Calculations on ordered Ga₀.₄Al₀.₆As₀.₈Sb₀.₂ [Imm2] with LAK (remark: doubtful) yield a conduction-band effective mass of 0.12 m_e.
With PBEsol, we obtain for ordered Zn₀.₅Hg₀.₅GeP₁.₅As₀.₅ [P1] a harmonic average of the effective mass of holes over crystal directions of 0.131 m_e.